{"compound": "amorphous SiO2 surface bearing 4.1 OH groups per nm²", "system": "reaction OH* + tBuCOOH → O2CtBu* + H2O (tBuCOOH = pivalic acid), lateral cell area: 1.45 nm²", "method": "rev-vdW-DF2//r2SCAN+rVV10", "remark": "r2SCAN+rVV10 missed its lab check on barriers; one patch of a glass that a learned potential made; the saddle covers only part of the step; the slab has a lower form", "activation barrier from the adsorbed state [eV]": 1.19, "TS energy relative to separated reactants [eV]": -0.04}
{"compound": "Si(100)-2×1 with the dangling bond of every dimer atom saturated by one F", "system": "etch step (*Si)2(*SiF)SiF + H2O(g) → (*Si)2SiF(OH) + *SiHF (H2O breaking the Si-Si dimer bond), periodic slab with a lateral area of 1.18 nm²", "method": "r2SCAN+rVV10", "remark": "this method missed its lab check on barriers", "activation energy from the adsorbed state [eV]": 1.15, "barrier height relative to the separated reactants [eV]": 0.62, "reverse barrier [eV]": 1.99}